Computed values

r2SCAN+U predicts that KCrV₂O₇ (space group P2/c) has a free path beyond which half of the heat is carried at 300 K by the Boltzmann equation in r2SCAN+U of 18.7 nm and a share of the heat-carrying phonons' scattering that is by four-phonon collisions at 300 K by the Boltzmann equation in r2SCAN+U of 12.3 %.
r2SCAN+rVV10 gives CaPb₃Te₄ (space group Cmmm) a shear modulus of 26 GPa and a Young's modulus of 65 GPa.
strained cells' levels (r2SCAN, without spin-orbit coupling) predicts that ordered CuIn₀.₅Al₀.₅Te₀.₅S₁.₅ (space group P1) has a holes' deformation potential of 1.3 eV.
HSE06 predicts that Cu₂ZnSnTe₃Se (space group P1) has a calculated least direct gap of 0.82 eV, a density of 5.82 g/cm³ and an energy above competing phases of 19 meV/atom.